Ta (space group Im3̄m), interstitial F at the ⟨100⟩ edge dislocation, slip vector ⟨100⟩ on (011), line sense along ⟨011⟩, one defect per 9.3 Å of dislocation length | RPBE on PBEsol geometries (remark: the same calculation in r2SCAN missed its lab check) | Eb to the dislocation, positive if attractive: 1.74 eV
Si (space group Fd-3m), interstitial Ga at the Frank partial of interstitial type, Burgers vector 1/3⟨111⟩, line along ⟨110⟩, fault plane (111), core structure: 5/7 ring, with every atom fourfold, one defect per 15.4 Å of line | r²SCAN (remark: this method missed its lab check) | binding energy to the dislocation (positive = attractive) at a Fermi level 0.16 eV above the VBM: 1.46 eV | binding energy to the dislocation (positive = attractive) at a Fermi level 0.42 eV above the VBM: 1.57 eV
Ge (space group Fd3̄m), interstitial Fe at the 90° Shockley partial, Burgers vector 1/6⟨112⟩, line along ⟨110⟩, glide plane (111), core structure: glide set, with the double-period reconstruction, one defect per 16.1 Å of line | HSE06 on r2SCAN geometries (remark: the same calculation in r2SCAN missed its lab check in Si; an electronic state is unsure) | segregation energy to the dislocation for charge state +1, sign chosen so that positive means attraction: 0.25 eV | segregation energy to the dislocation for charge state 0, sign chosen so that positive means attraction: 0.75 eV
SiC (space group F-43m), interstitial Na at the Si core of the 30° Shockley partial, Burgers vector 1/6⟨112⟩, line along ⟨110⟩, glide plane (111), core structure: glide set, with its core atoms paired along the line, one defect per 12.3 Å of line | dielectric-dependent r2SCAN hybrid on r2SCAN geometries (remark: the same calculation in r2SCAN missed its lab check in Si) | segregation energy to the dislocation for charge state +1, sign chosen so that positive means attraction: 3.95 eV
GaP (space group F4̄3m), Si on P's site at the Ga core of the Lomer edge dislocation, Burgers vector 1/2⟨110⟩, line along ⟨110⟩, glide plane (001), core structure: 5/7 ring, one defect per 15.4 Å of line | r²SCAN (remark: this method missed its lab check in Si; includes the potential of a charged line, which depends on the cell; the crystal between the cell's cores is strongly sheared) | segregation energy to the dislocation for charge state -1, sign chosen so that positive means attraction: 0.52 eV
GaSb (space group F4̄3m), Cd on Ga's site at the Ga core of the 30° Shockley partial, Burgers vector 1/6⟨112⟩, line along ⟨110⟩, glide plane (111), core structure: glide set, with its core atoms paired along the line, one defect per 17.3 Å of line | HSE06 on r2SCAN geometries (remark: the same calculation in r2SCAN missed its lab check in Si; includes the potential of a charged line, which depends on the cell; an electronic state is unsure) | binding energy to the dislocation (positive = attractive) at a Fermi level 0.1 eV above the VBM: 0.52 eV | binding energy to the dislocation (positive = attractive) at a Fermi level 0.69 eV above the VBM: 0.18 eV
GaAs (space group F-43m), interstitial Ni at the Ga core of the perfect 60° dislocation, Burgers vector 1/2⟨110⟩, line along ⟨110⟩, glide plane (111), core structure: glide set, with a 5/7 ring and a single period, one defect per 16.0 Å of line | r²SCAN (remark: this method missed its lab check in Si) | segregation energy to the dislocation for charge state 0, sign chosen so that positive means attraction: 0.85 eV
InP (space group F4̄3m), Si on P's site at the P core of the 30° Shockley partial, Burgers vector 1/6⟨112⟩, line along ⟨110⟩, glide plane (111), core structure: glide set, with its core atoms paired along the line, one defect per 16.7 Å of line | r²SCAN (remark: this method missed its lab check in Si; includes the potential of a charged line, which depends on the cell) | segregation energy to the dislocation for charge state -1, sign chosen so that positive means attraction: 0.71 eV
AlSb (space group F4̄3m), interstitial Cu at the Al core of the 30° Shockley partial, Burgers vector 1/6⟨112⟩, line along ⟨110⟩, glide plane (111), core structure: glide set, with its core atoms paired along the line, one defect per 17.5 Å of line | r²SCAN (remark: this method missed its lab check in Si; includes the potential of a charged line, which depends on the cell) | segregation energy to the dislocation for charge state +1, sign chosen so that positive means attraction: 0.48 eV
CdTe (space group F4̄3m), interstitial Ag at the Te core of the 30° Shockley partial, b = (1/6)⟨112⟩, line along ⟨110⟩, gliding on (111), most stable core structure found, 18.5 Å of dislocation line per defect | r²SCAN (remark: this method missed its lab check in Si; includes the potential of a charged line, which depends on the cell) | segregation energy to the dislocation for charge state +1, sign chosen so that positive means attraction: 1.13 eV
C (space group Fd-3m), Co on C's site at the 30° Shockley partial, Burgers vector 1/6⟨112⟩, line along ⟨110⟩, glide plane (111), core structure: glide set, with its core atoms paired along the line, one defect per 10.1 Å of line | r²SCAN (remark: this method missed its lab check in Si) | binding energy to the dislocation (positive = attractive) at a Fermi level 0.07 eV above the VBM: 1.55 eV | binding energy to the dislocation (positive = attractive) at a Fermi level 4.16 eV above the VBM: 3.29 eV
ZnSe (space group F4̄3m), As on Se's site at the Se core of the 30° Shockley partial, b = (1/6)⟨112⟩, line along ⟨110⟩, gliding on (111), most stable core structure found, 16.0 Å of dislocation line per defect | r²SCAN (remark: this method missed its lab check in Si; includes the potential of a charged line, which depends on the cell) | binding energy to the dislocation (positive = attractive) at a Fermi level 0.59 eV above the VBM: 1.50 eV | binding energy to the dislocation (positive = attractive) at a Fermi level 1.77 eV above the VBM: -0.22 eV
W (space group Im3̄m), P on W's site at the ⟨100⟩ edge dislocation, slip vector ⟨100⟩ on (011), line sense along ⟨011⟩, one defect per 8.9 Å of dislocation length | r2SCAN on PBEsol geometries (remark: this method missed its lab check) | Eb to the dislocation, positive if attractive: 3.46 eV
Zr (space group P6₃/mmc), Co on Zr's site at the prismatic ⟨a⟩ edge dislocation, b = 1/3⟨11-20⟩, line direction [0001], slip plane (11̄00), one defect per 10.2 Å of dislocation line | GGA-PBEsol (remark: the same calculation in r2SCAN missed its lab check in other metals) | Eb to the dislocation, positive if attractive: 1.42 eV
BAs (space group F4̄3m), Fe on B's site at the B core of the 30° Shockley partial, Burgers vector 1/6⟨112⟩, line along ⟨110⟩, glide plane (111), core structure: glide set, with its core atoms paired along the line, one defect per 13.5 Å of line | HSE06 on r2SCAN geometries (remark: the same calculation in r2SCAN missed its lab check in Si) | binding energy to the dislocation (positive = attractive) at a Fermi level 0.12 eV above the VBM: 1.39 eV | binding energy to the dislocation (positive = attractive) at a Fermi level 1.16 eV above the VBM: 0.74 eV
AlAs (space group F4̄3m), Si on Al's site at the As core of the 30° Shockley partial, Burgers vector 1/6⟨112⟩, line along ⟨110⟩, glide plane (111), core structure: glide set, with its core atoms paired along the line, one defect per 16.1 Å of line | dielectric-dependent r2SCAN hybrid on r2SCAN geometries (remark: the same calculation in r2SCAN missed its lab check in Si; includes the potential of a charged line, which depends on the cell) | segregation energy to the dislocation for charge state +1, sign chosen so that positive means attraction: 0.07 eV